When the (101̄3) facet of HoZnIn in P6₃/mmc is calculated with r²SCAN, the surface energy γ is 1.13 J/m^2.
We ran r²SCAN on the (001) facet of Ta₅W₃ in P4/mmm and found that its surface energy γ is 2.86 J/m^2.
We ran r²SCAN on the (101̄4) facet of Fe₄CoIn₂ in R3̄m and found that its surface energy γ is 1.50 J/m^2.
We ran r²SCAN on the (112̄4) facet of PrAgGe in P6₃mc and found that its surface energy γ is 1.13 J/m^2.
We ran r²SCAN on the (010) surface of ScInN2 in Pna21 and found that its surface energy γ is 1.60 J/m^2.
We ran r²SCAN on the (011) surface of SrCa3Ti8F40 in Cm and found that its surface energy γ is 0.24 J/m^2.
We ran r²SCAN on the (011̄5) facet of Sm₂Co₁₅Ga₂ in R3̄m and found that its surface energy γ is 1.98 J/m^2.
We ran LDA on the (112) facet of Ti₂Ta₃Mo₄ in I4/mmm and found that its surface energy γ is 2.86 J/m^2.
We ran r²SCAN on the (112̄) facet of MgHfAu₄ in C2/m and found that its surface energy γ is 1.17 J/m^2.
When the (010) facet of CdZn₄Te₄Se in Imm2 is calculated with r²SCAN+rVV10, the surface energy γ is 0.42 J/m^2.
We ran r²SCAN on the (105) facet of GdAlSi in I4₁md and found that its surface energy γ is 1.20 J/m^2.
We ran r²SCAN on the (001) facet of PtAu₅ in C2/m and found that its surface energy γ is 1.12 J/m^2.
When the (022̄1) facet of Co₃Ru₄ in R3̄m is calculated with r²SCAN, the surface energy γ is 2.54 J/m^2.
We ran r²SCAN on the (110) facet of Lu₃Ga₅O₁₂ in Ia3̄d and found that its surface energy γ is 2.02 J/m^2.
We ran r²SCAN on the (100) facet of Fe₇Ni in Im3̄m and found that its surface energy γ is 2.59 J/m^2.
When the (10-10) surface of MoGa2 in P6222 is calculated with r²SCAN (remark: perhaps lowered by a distortion), the surface energy γ is 1.30 J/m^2.
When the (001) facet of Fe₃Pt₄Ga in P4/mmm is calculated with r²SCAN, the surface energy γ is 1.79 J/m^2.
When the (001) facet of Ca₃Al₂O₆ in I4/mmm is calculated with r²SCAN, the surface energy γ is 1.01 J/m^2.
We ran RPBE on the (310) facet of Fe₃Co in P4/mmm and found that its surface energy γ is 2.34 J/m^2.
We ran r²SCAN on the (001) facet of La₁₁BiGa₂₀O₄₈ in F222 and found that its surface energy γ is 1.32 J/m^2.
When the (112̄0) facet of ScIr₃B₂ in P6/mmm is calculated with r²SCAN, the surface energy γ is 2.08 J/m^2.
We ran r²SCAN on the (101) facet of Y₄HfN₅ in C2/m and found that its surface energy γ is 1.24 J/m^2.
We ran r²SCAN on the (101) facet of σ-Ta₂Ir and found that its surface energy γ is 2.97 J/m^2.
When the (111) facet of Ba₄Ag₄Ge₂Te₉ in Pbam is calculated with r²SCAN (remark: perhaps lowered by a distortion), the surface energy γ is 0.37 J/m^2.